First-principles data

trigonal SmPuSbI2 (P3m1)
functional: r2SCAN+rVV10
shortest Sm–Sb distance: 3.07 Å
shortest Pu–Sb distance: 3.11 Å
shortest Pu–I distance: 3.20 Å
shortest Sm–I distance: 3.20 Å

orthorhombic Y11Ni4In9 (Cmmm)
functional: DFT (r2SCAN)
shortest Y–Ni distance: 2.74 Å
shortest Ni–In distance: 2.94 Å
shortest Y–In distance: 3.13 Å